{"compound": "diamond cubic Si", "space_group": "#227", "system": "C–N complex (C_Si–N_i)", "method": "HSE06", "remark": "shallow levels aren't counted", "highest stable charge [e]": 1, "lowest stable charge [e]": -1}